- Sc3MgN [P2_1/m]: DFT-r2SCAN ρλ figure of merit along the worst transport axis 130 ×10⁻¹⁶ Ω m²
- Li2VOF4 [Cc]: r2SCAN+U J_s 0.13 T
- Y2Co2GeSiC [Cm]: DFT-r2SCAN average Bader volume of Y 14.7 Å^3, average Bader volume of Co 13.6 Å^3, average Bader volume of Ge 20.9 Å^3, average Bader volume of Si 19.2 Å^3, average Bader volume of C 13.0 Å^3
- Ce2Ge3O9 [P-1]: r2SCAN+U J_s 0.13 T